Calculated properties

Compound & Space group & Case & Functional & Remark & Result \\
\hline
electron-induced loss of a singly charged chlorine cation from gas-phase CrOCl$_{4}$ leaving neutral CrOCl$_{3}$ and 2 free electrons & - & - & ωB97M-V//ωB97X-D3(BJ) & not checked against measurements; spin-contaminated & thermochemical reaction threshold ΔE(0 K) 13.54 eV \\
bare W(110) & - & Cl atom (in Cl3MoO; bonded to Mo, and to W of the surface) of the adsorbed product of the step MoOCl4 → MoOCl3* + Cl*, coverage 0.88 per nm² & r²SCAN ΔSCF on r²SCAN+rVV10 geometries & not checked against measurements; not fully relaxed in its magnetic state; the product may have lower forms & Cl 2p3/2 core-level shift (CLS) from Cl bound to Mo in gas-phase MoOCl$_{4}$ after conversion to the vacuum scale by adding the adsorbate-free surface's work function -2.19 eV; initial-state term of ΔE$_{B}$(Cl 2p3/2) relative to Cl attached to Mo in MoOCl$_{4}$ gas, after adding the work function Φ of the adsorbate-free surface -0.10 eV; final-state term of ΔBE(Cl 2p3/2) vs. Cl bonded to Mo in gas-phase MoOCl$_{4}$, after adding the work function Φ of the adsorbate-free surface -2.09 eV \\
wurtzite GaN & P6$_{3}$mc & ($\mathrm{Li_{Ga}}$–$\mathrm{V_{N}}$) defect complex, net spin 0 μB at charge +1 and 1 μB at charge 0 & DD-r²SCAN & one charge is never the lowest (negative U); such values missed their lab check & reorganisation energy λ for q = +1, starting at the q = 0 equilibrium geometry 0.96 eV; Huang–Rhys S of the final charge state +1 after a vertical transition at the geometry of charge state 0 42; effective vibrational quantum ħΩ at charge +1 along the generalized coordinate Q between charge states +1 and 0 20 meV; reorganisation energy λ for q = 0, starting at the q = +1 equilibrium geometry 1.05 eV; Huang–Rhys S of the final charge state 0 after a vertical transition at the geometry of charge state +1 42; effective vibrational quantum ħΩ at charge 0 along the generalized coordinate Q between charge states +1 and 0 23 meV \\
gas-phase dissociation AlHPh⁻ → AlH + Ph⁻ & - & - & ωB97M-V//ωB97X-D3(BJ) & not checked against measurements & 0 K dissociation energy 2.43 eV \\
polar dissociation of an isolated CFClI molecule to CFI⁺ and Cl⁻ by electron impact & - & - & CCSD(T)//ωB97X-D3(BJ) & not checked against measurements & thermochemical reaction threshold ΔE(0 K) 8.41 eV \\
densified amorphous SiO$_{2}$ network & - & one NO molecule, at one cell's bottleneck, in a ring of 8 Si and 8 O atoms, centred 2.05 Å from the nearest atom of the undisturbed glass, closest contact O to O 2.46 Å, at the transition state & r²SCAN+rVV10 & the glass is a bond-switching model; the search can miss sites where the gas takes an electron or reacts & highest harmonic frequency of the guest (host atoms fixed) 1970 1/cm; 2nd highest harmonic frequency of the guest (host atoms fixed) 340 1/cm; 3rd highest harmonic vibrational wavenumber of the guest in the rigid glass 270 1/cm; 4th highest harmonic frequency of the guest (host atoms fixed) 210 1/cm; 5th highest harmonic frequency of the guest (host atoms fixed) 200 1/cm \\
thermal ALD of MoSi2 on Si-terminated tetragonal MoSi2(112) from Mo(N(CH3)2)4, then Si3H8 & - & doses: 10 Pa for 2 s then 100 Pa for 10 s, with 5 s purges & a mean-field microkinetic model on rev-vdW-DF2 (worse than guessing on published processes) & this model missed its lab check; growth from the precursor alone may be false; the model has no sink for the precursor's carbon, so any that stays limits growth; saturation is unsure, as dense layers rebuild the surface; no growth of MoSi2, with solid Si3N4 favoured; that may be false, as this functional puts deposition too far uphill & net per-cycle Mo growth at 100 °C 0.00 atoms/nm²; net per-cycle Si growth at 100 °C 0.00 atoms/nm² \\
intermediate in the aqueous cleavage of the Si-O bond of Si(OH)2-O in the ring Si(OH)2O(SiH2O) (a cluster model of strained SiO2) by HF & - & 3 further explicit waters, etchant at 1 mol/L, associative path; at this point: adduct & ωB97M-V/SMD//B3LYP-D4 & - & Wiberg bond order (WBO) of the silicon–oxygen bond to the leaving group 0.44; IAO charge on the central Si atom 1.91 e; IAO atomic charge on the departing O atom -1.00 e; bond order (Wiberg) of the new Si–F linkage 0.53 \\
gas-phase reaction AuMe3(CO) → AuMe3 + CO & - & - & CCSD(T)//PBE0-D3(BJ) & - & enthalpy of bond dissociation at 298 K 89.8 kJ mol⁻¹ \\
gaseous WF5(NEtMe) & - & name: (ethylmethylamido)pentafluorotungsten & ωB97M-V without VV10//ωB97X-D3(BJ) & - & total dipole moment 5.65 D \\
CH$_{2}$CCHC(CH$_{2}$)O(ads) → CH$_{2}$CCHCCH$_{2}$(ads) + O(ads) on Si-terminated PtSi(011) (axes b < a < c) & - & - & rev-vdW-DF2 & this method missed its lab check & activation barrier relative to the adsorbed reactant 1.68 eV \\
polar o-phase (Pca21) ZrO$_{2}$ (101) film with 8 layers of metal ions and vacuum on both sides & - & polar axis c, with 3 H2O taken up on each face per 37 Å² cell & r²SCAN+rVV10 & not checked against measurements; it may have no barrier to the lower form; only metastable & mean Bader charge of the cations in cation layer 1 from the face the polarization points toward 2.70 e; mean Bader charge of the cations in cation layer 2 from the face the polarization points toward 2.67 e; mean Bader charge of the cations in cation layer 3 from the face the polarization points toward 2.69 e; mean Bader charge of the cations in cation layer 4 from the face the polarization points toward 2.68 e; mean Bader charge of the cations in cation layer 5 from the face the polarization points toward 2.69 e; mean Bader charge of the cations in cation layer 6 from the face the polarization points toward 2.68 e \\
In-Ga-Zn oxide (amorphous, 4:2:3 metal atomic ratio) & - & O atom (bonded to 2 In, 1 Ga and 1 Zn; to 2 In and 1 Ga without the defect; 2.76 Å from the defect) at an O vacancy (charge 0; the missing O was bonded to 3 In and 1 Zn; nearest metals In at 1.8 Å, Zn at 1.8 Å, In at 2.5 Å, In at 3.1 Å and Zn at 3.6 Å) & DFT-r2SCAN & such values missed their lab check; a learned potential made the glass & ¹⁷O quadrupole coupling constant (C_Q) 2.86 MHz; quadrupolar asymmetry parameter η$_{Q}$ 0.52 \\
Si(100)-(2×1), with one F on each dimer atom & - & etch step (*Si)2(*SiF)SnF + HF(g) → (*Si)(*SiF)SnF2 + *SiH (HF breaking the Sn-Si back bond; Sn in place of the reacting Si atom), 1.18 nm² cell & r²SCAN+rVV10 & - & length of the newly formed Sn–F bond in the product 1.92 Å; length of the newly formed Si–H bond in the product 1.49 Å \\
the reaction Al(CH3)2Br* → Al(CH3)Br* + CH3* on Al-terminated Al3Ta(110) & - & - & harmonic transition-state theory on optB88-vdW//rev-vdW-DF2 & the same calculation in rev-vdW-DF2 missed its lab check on barriers; no saddle was found on the path & log₁₀ of the forward rate constant k$_{f}$ (s⁻¹) at 200 °C 12.2; log₁₀ of the forward rate constant k$_{f}$ (s⁻¹) at 300 °C 12.7; log₁₀ of the forward rate constant k$_{f}$ (s⁻¹) at 400 °C 13.0; lg(k$_{rev}$/s⁻¹) at 300 °C, site-normalised, unit coverages 13.1; common logarithm of the reaction probability per molecule striking the surface from the gas at 300 °C 0.0 \\
the reaction ZnI* → Zn* + I* on Mo(110) & - & - & harmonic transition-state theory on optB88-vdW//rev-vdW-DF2 & the same calculation in rev-vdW-DF2 missed its lab check on barriers; the path may rise further; the barrier may be far too high, as the path may not begin at the reactant's lowest pose; the path may not begin at the reactant's pose; only an estimate, as no saddle converged & lg(k$_{rev}$/s⁻¹) at 300 °C, site-normalised, unit coverages 2.4 \\
electron-induced loss of a singly charged fluorine cation from gas-phase C$_{2}$F$_{5}$ leaving neutral C$_{2}$F$_{4}$ and 2 free electrons & - & parent molecule: pentafluoroethyl radical & B2GP-PLYP-D3(BJ)//ωB97X-D3(BJ) & not checked against measurements & thermochemical reaction threshold ΔE(0 K) 20.48 eV \\
non-crystalline Al$_{2}$O$_{3}$ with 7.2 surface OH groups per square nanometer & - & SiH4 adsorbed, 1.11 nm² cell, gas at 10 Pa & transition-state theory on rev-vdW-DF2//r²SCAN+rVV10 & not checked against measurements; includes a surface proton's move; one patch of a glass that a learned potential made; the slab has a lower form & base-10 logarithm of the equilibrium fractional coverage of the intact adsorbate at 250 °C, without reactions -7.8 \\
polar o-phase (Pca21) HfO$_{2}$ (010) film with 6 layers of metal ions and vacuum on both sides & - & polar axis c, with 1 NH3 taken up on each face per 26 Å² cell & r²SCAN+rVV10 & not checked against measurements & vertical distance from cation layer 1 to cation layer 2, counted from the surface and averaged over the upper and lower faces 2.269 Å; vertical distance from cation layer 2 to cation layer 3, counted from the surface and averaged over the upper and lower faces 2.696 Å; vertical distance from cation layer 3 to cation layer 4, counted from the surface and averaged over the upper and lower faces 2.318 Å \\
gas-phase reaction GeH3(SiH3) → GeH3 + SiH3 & - & - & a collision-limit estimate on CCSD(T)//PBE0-D3(BJ) & not checked against measurements & log10 of the upper limit to the high-pressure-limit rate constant (s⁻¹) at 200 °C -15.7; log10 of the upper limit to the high-pressure-limit rate constant (s⁻¹) at 300 °C -9.9; log10 of the upper limit to the high-pressure-limit rate constant (s⁻¹) at 400 °C -5.8 \\
SiH3CH3 adsorbed on Si-terminated ZrSi2(021) (axes c < a < b) & - & - & detailed balance with unit sticking on optB88-vdW//rev-vdW-DF2 & the same calculation in rev-vdW-DF2 missed its lab check on binding energies & log₁₀ of the desorption rate coefficient in s⁻¹ at 200 °C 10.7; log₁₀ of the desorption rate coefficient in s⁻¹ at 300 °C 11.5; log₁₀ of the desorption rate coefficient in s⁻¹ at 400 °C 12.0 \\
Ti at the Cu Σ3 (111)[1-10] symmetric tilt GB (fcc) & - & one solute atom per 0.66 nm² & DFT-r2SCAN & this method missed its lab check & energy change on moving the solute from a substitutional site in bulk Cu to the most stable segregation site 0.01 eV \\
Pt adatom on free-standing 1H-TaS$_{2}$ monolayer with a Ta monovacancy & - & at its deepest site & rev-vdW-DF2 & - & absolute out-of-plane displacement from the sheet mid-plane 0.00 Å; Bader charge of Pt 0.18 e; μ_Pt (Hirshfeld) 0.00 Bohr magnetons; net spin moment 0 Bohr magnetons; d$_{min}$(Pt–S) 2.45 Å \\
gaseous VCl3(NHMe)⁻ & - & triplet, anion of: trichloro(methylamido)vanadium & ωB97M-V//ωB97X-D3(BJ) & the singlet is spin-contaminated, so the true gap is probably about twice this & singlet energy relative to the triplet (without ZPE) 0.52 eV \\